Calculated properties

* beta-silicon nitride (P63/m, No. 176), Ge substitutional on N (Ge_N), charge 0, spin 1/2, on the N site with 3 Si at a mean 1.73 Å, about C3h symmetry, nucleus: Si with 4 N at 1.71 to 1.74 Å, 4.4 Å from the atom with the most spin, mean of 6 alike: hybrid DFT (HSE06) (remark: this charge is never the stable one; the isotropic part lacks core polarization) weakest principal silicon-29 hyperfine coupling -3.61 MHz, ²⁹Si hyperfine parameter A2 (principal values ordered by magnitude) -3.73 MHz, ²⁹Si HF tensor principal value Aii (largest in magnitude) -5.10 MHz